Computed values

* iron selenide (space group P4/nmm, No. 129), sheet, 3 layers: DFT-PBE (remark: doubtful) mean density of states in a window of roughly ±0.2 eV centred on EF 0.749 states/eV per atom
* AgCuAl2 (space group P4mm): DFT (LDA) mean density of states in a window of roughly ±0.2 eV centred on EF 0.364 states/eV per atom, ⟨vF⟩ 8.664 10⁵ m/s
* MoCrSi2 (space group P2_1, No. 4), (001) facet, 14.1 Å film: DFT (LDA) mean density of states in a window of roughly ±0.2 eV centred on EF 0.847 states/eV per atom
* VW3 (space group Cmmm, No. 65), (010) facet, 4.4 Å film: DFT-PBEsol mean density of states in a window of roughly ±0.2 eV centred on EF 1.326 states/eV per atom
* LuReNiAl (space group F-43m, No. 216): DFT-PBE mean density of states in a window of roughly ±0.2 eV centred on EF 0.827 states/eV per atom, ⟨vF⟩ 3.914 10⁵ m/s
* copper(II) selenide (space group P4/nmm, No. 129), sheet, 1 layer: r²SCAN+D3(BJ) mean density of states in a window of roughly ±0.2 eV centred on EF 0.634 states/eV per atom
* TiAu4 (space group I4/m): DFT-PBEsol mean density of states in a window of roughly ±0.2 eV centred on EF 0.701 states/eV per atom
* ordered Zr0.5Ti0.5Te2 (space group P2/m, No. 10), sheet, 2 layers: vdW-DF-cx (remark: doubtful: the k-mesh, or the interpolation on it, may be too coarse) mean density of states in a window of roughly ±0.2 eV centred on EF 0.323 states/eV per atom